Task: estimate the r2SCAN+rVV10 result for the ligand transfer F* + HCOOH → HCOO* + HF, which hands HCOO to a top Al atom (originally bonded to 2 O and 2 F) on fluorinated alpha-Al₂O₃(0001), 10.2 F/nm² (1.37 nm² cell) (remark: the starting site has a lower form).
Answer: ΔE_ZPE for the barrier measured from the adsorbed state -0.14 eV, ZPE correction to the transition-state energy (vs. separated reactants) -0.05 eV, ΔZPE of adsorption before reaction 0.09 eV and reaction ZPE change, ΔZPE_rxn (separated products minus separated reactants) -0.05 eV

Task: estimate the DFT-r2SCAN result for a Ga atom (bonded to 5 O; to 4 O without the defect; 3.92 Å from the defect) at interstitial H (charge -1; as a hydroxyl; nearest metals Zn at 2.3 Å, Zn at 2.4 Å, In at 2.6 Å, Ga at 2.6 Å and Ga at 2.7 Å) in amorphous oxide with a metal composition of In:Ga:Zn = 2:3:1 (remark: not checked against measurements; a learned potential made the glass; metals trap two of the electrons, and in HSE06 such forms are almost never as stable as charge +1; includes a lasting rearrangement of the glass; without the cell's charged background, about 0.2 eV higher per unit of positive charge; with the core hole its sign may differ).
Answer: ΔE_B(Ga 1s, initial state) with respect to the pristine-film Ga average -0.41 eV and initial-state ΔBE(Ga 1s) vs. the same atom without the defect -0.41 eV

Q: What does r2SCAN ΔSCF give for a Zn atom (with a share of the trapped electrons; neighbours O at 1.94, 2.10 and 2.14 Å; nearest metal Zn at 2.42 Å; 1.59 Å from the defect) at an O vacancy (charge 0; the missing O was bonded to 1 Ga and 2 Zn; nearest metals Zn at 1.6 Å, Zn at 1.6 Å, Ga at 2.4 Å, Zn at 2.7 Å and Zn at 2.8 Å) in amorphous oxide of Ga and Zn in the atomic ratio 1:5 (remark: not checked against measurements; a learned potential made the glass)?
A: The Zn 2p core-level binding energy shift relative to the Zn average in the defect-free film is -0.28 eV.

Q: What does HSE06 ΔSCF on r2SCAN geometries give for a Ga atom (with a share of the trapped electrons; neighbours O at 1.92, 1.93 and 1.99 Å; nearest metal Ga at 2.53 Å; 1.47 Å from the defect) at an O vacancy (charge 0; the missing O was bonded to 3 Ga; nearest metals Ga at 1.5 Å, Ga at 1.6 Å, Ga at 2.3 Å, Ga at 3.4 Å and Ga at 3.4 Å) in amorphous oxide of Ga and Zn in the atomic ratio 5:1 (remark: not checked against measurements; a learned potential made the glass)?
A: The Ga 2p core-level binding energy shift relative to the Ga average in the defect-free film is -0.53 eV.

Task: estimate the r2SCAN on HSE06 geometries result for a manganese substitutional on germanium (Mn_{Ge}) in argutite (GeO₂) (charge -1, spin 2, about D2h symmetry, nucleus: Mn with 6 O at 1.92 to 2.04 Å, part of the defect and with the most spin) (remark: not checked against measurements).
Answer: e²Qq/h (⁵⁵Mn) -75.3 MHz

Task: estimate the DFT-r2SCAN result for an oxygen vacancy adjacent to a zirconium substitutional on silicon (V_{O}–Zr_{Si}) in alpha-quartz SiO₂ (net spin 0 μB at charge +2 and 1 μB at charge +1, in a metastable form at charge +1) (remark: it has rearranged away from the named sites; one charge is never the lowest (negative U); an unsure charge correction).
Answer: generalized coordinate change ΔQ, charge states +2/+1 17.45 amu^½ Å and ΔR_max between charge states +2 and +1 1.75 Å

Task: estimate the CCSD(T)//ωB97X-D3(BJ) result for RuOF₄ + H₂O₂ → RuO(OOH)F₃ + HF (gas-phase protonolysis) (remark: the same calculation in ωB97M-V missed its lab check on transition metals' reaction enthalpies).
Answer: enthalpy of reaction at 298 K -70.5 kJ mol⁻¹

Task: estimate the PBEsol on HSE06 geometries result for a titanium substitutional on magnesium adjacent to a sodium substitutional on magnesium (Ti_{Mg}–Na_{Mg}) in MgO (charge 0, spin 1/2, about Cs symmetry, nucleus: O with 4 Mg at 2.02 to 2.15 Å, 1 Ti at 2.05 Å and 1 Na at 2.23 Å, 2.05 Å from the atom with the most spin).
Answer: a_iso(¹⁷O) 2.54 MHz, ¹⁷O dipolar hyperfine coupling T (A∥ = a_iso + 2T) -4.43 MHz, ¹⁷O nuclear quadrupole coupling e²Qq/h -1.13 MHz and spin-up minus spin-down electron count in the atom's Voronoi cell 0.029 electrons

Task: estimate the DFT-r2SCAN result for vacancy-mediated migration of germanium in Ni₂Si [Pnma] (on Ni's site, paired with a vacancy of Ni, axes b < a < c).
Answer: q_Bader(Ge) at the transition state -0.10 e, m_Ge at the TS 0 μ_B, defect relaxation volume in the saddle-point configuration 6.0 Å³, minimum Ge-Ni distance at the transition state 2.28 Å and minimum Ge-Si distance at the transition state 2.31 Å

Q: What does DFT-r2SCAN give for an O atom (bonded to 2 Ga and 1 Zn; 3.73 Å from the defect) at an O vacancy with one H 2.2 Å away (charge -1; as H on metal; the missing O was bonded to 2 Ga and 1 Zn; the metals nearest to the vacant site are Ga at 1.2 Å, Zn at 1.9 Å, Ga at 2.4 Å, Ga at 2.7 Å and Zn at 3.1 Å) in amorphous Ga-Zn oxide (Ga:Zn = 2:1) (remark: such values missed their lab check; a learned potential made the glass; metals trap two of the electrons)?
A: The ¹⁷O quadrupole coupling constant (C_Q) is 5.00 MHz and the EFG asymmetry parameter η is 0.58.

Q: What does HSE06 on r2SCAN geometries give for an O atom (bonded to 3 In; to 4 In without the defect; 3.53 Å from the defect) at interstitial H (charge -1; as a hydroxyl; nearest metals In at 2.6 Å, Ga at 2.6 Å, In at 2.6 Å, In at 2.6 Å and Ga at 2.9 Å) in amorphous oxide with a metal composition of In:Ga:Zn = 3:2:1 (remark: such values missed their lab check; a learned potential made the glass; it may ionize in a larger cell; metals trap two of the electrons, and in HSE06 such forms are almost never as stable as charge +1)?
A: The ¹⁷O quadrupole coupling constant (C_Q) is 2.37 MHz.

Q: What does ωB97X-D3(BJ) give for the transition state for the gas-phase ligand-exchange reaction Pt(CH₂CHCH₂)₂ + SiCl(CH₃)₃ → Pt(CH₂CHCH₂)Cl + Si(CH₂CHCH₂)(CH₃)₃ (singlet path, step 1 of 2)?
A: The length of the Pt–C bond that is cleaved in the reaction is 2.09 Å, the Mayer bond order of the reaction's scissile Pt–C bond is 0.84, the length of the Si–Cl bond that is cleaved in the reaction is 2.28 Å, the Mayer bond order of the reaction's scissile Si–Cl bond is 0.74, the separation of the platinum and chlorine atoms between which the reaction forms a bond is 2.38 Å and the MBO of the Pt–Cl bond that forms in the reaction is 0.41.